Computed values

compound  symmetry  system  functional  remark  result
LiMg₂Zr  P4/mmm, tetragonal  -  r2SCAN  -  volume per atom 21.4 Å³/atom
Al6N5P  P31m  -  PBEsol  -  minimum optical phonon frequency ω_min at the Γ point (imaginary modes negative) 196.1 cm^-1; one-third of the trace of the high-frequency dielectric tensor 5.611; lattice thermal conductivity (κxx + κyy + κzz)/3 at room temperature 69.08 W/m-K; κ_lat ⊥ c at room temperature 66.59 W/m-K; phonon thermal conductivity along the c-axis at room temperature 74.06 W/m-K; average κL at room temperature (isotopically pure) 69.11 W/m-K
Cu3Au-type Ir₃Ti  -  -  r2SCAN  -  D(E) averaged from about 0.2 eV below to about 0.2 eV above EF 0.648 states/eV per atom; average vF 4.910 10⁵ m/s; direction-averaged ωp 6.015 eV; ρ0λ averaged over transport directions 7.931 10⁻¹⁶ Ω m²
TaFeCoPb  F-43m  -  PBEsol  -  total magnetic moment per atom 0.50 μ_B/atom
Ag2HgCl2Br2  C2  -  HSE06  -  calculated bandgap energy 2.55 eV
GaNiSrZn  R3m, rhombohedral  -  PBEsol  -  D(E) averaged from about 0.2 eV below to about 0.2 eV above EF 0.560 states/eV per atom; average vF 4.397 10⁵ m/s; Voigt–Reuss–Hill shear modulus 25.39 GPa; Hill-averaged Young's modulus 66.70 GPa; C11 136.0 GPa; C12 56.46 GPa
stannite copper cadmium tin selenide  I4̄2m, tetragonal  (100)-plane biaxial strain: -3.6%  SOGGA  -  minimum optical phonon frequency ω_min at the Γ point (imaginary modes negative) 27.37 cm^-1
HfTaNb  Imma  -  PBEsol  doubtful  resistivity ρ at 300 K 88.7 uOhm cm
In₄SSn₂Te  I4̄, tetragonal  -  HSE06  -  calculated direct gap Eg,dir 0.175 eV
Ag₄Cu₄Ge  I4/mmm, tetragonal  -  HISS  -  calculated bandgap energy 0.00 eV
NbWGe2Si2  Cmmm  -  PBEsol  -  polycrystalline longitudinal sound velocity 6.618 km/s; polycrystalline shear wave velocity 4.134 km/s; θD from the mean sound velocity 554.5 K
KS (dipotassium disulfide)  P6̄m2, hexagonal  -  r2SCAN  doubtful: two programs disagree under PBEsol  phonon thermal conductivity along the c-axis at room temperature 1.005 W/m-K
Ga₃PdSr  I4mm, tetragonal  -  r2SCAN  -  crystallographic density Dx 6.552 g/cm^3; average distance from each atom to its closest neighbor 2.686 Å; a 4.359 Å; length of lattice vector c 10.75 Å; mean first-shell distance at the Ga site 2.796 Å
MgO₃Sb  R3̄, rhombohedral  -  PBEsol  -  directionally averaged hole effective mass (harmonic mean) 1.863 m₀; Voigt–Reuss–Hill shear modulus 74.29 GPa; Hill-averaged Young's modulus 190.7 GPa; C11 255.9 GPa; C12 102.6 GPa
AlB3N4  P-4m2  at 12 GPa  GFN1-xTB (tight binding)  -  volume per atom 6.9 Å³/atom
Hg₃MgO₄  Cmmm, orthorhombic  -  r2SCAN  -  D(E) averaged from about 0.4 eV below to about 0.4 eV above EF 0.120 states/eV per atom; max. Γ phonon freq. (computed cell) 425.4 cm^-1
Pb₂S₂Se₃Zn₃  R3m, rhombohedral  -  r2SCAN+rVV10  -  volume per atom 26.4 Å³/atom
Ag₂PbO₂ (silver plumbite)  C2/c, monoclinic  (010)-plane biaxial strain: +1.2%  r2SCAN+rVV10  -  total energy per atom referenced to zero strain 1.421 meV per atom; average in-plane stress (tensile positive) 1.103 GPa
Ti4CuAgAl6  C2/m  -  r2SCAN+rVV10  -  D(E) averaged from about 0.4 eV below to about 0.4 eV above EF 0.481 states/eV per atom
L12 Fe₃Ga  Pm3̄m, cubic  (001)-plane biaxial strain: +2%  optB86b-vdW  without LO-TO splitting  ω_max(Γ) 298 cm^-1
InGaAs2  P4/nmm  -  OFR2  doubtful: it includes the strain energy of another functional's geometry  formation energy per atom -0.03 eV per atom
PbZn2HgSe2Te2  Cm  -  r2SCAN  -  volume per atom 29.9 Å³/atom
S₃SeTeZn₅  R3m, rhombohedral  (101̄0)-plane biaxial strain: -1.5%  PET-OMat-S (machine-learned potential)  without LO-TO splitting  ω_max(Γ) 327 cm^-1
Al₂C₂Sr  P3̄m1, trigonal  (0001)-plane biaxial strain: +0.8%  WC  -  total energy per atom referenced to zero strain 1.646 meV per atom; average in-plane stress (tensile positive) 2.280 GPa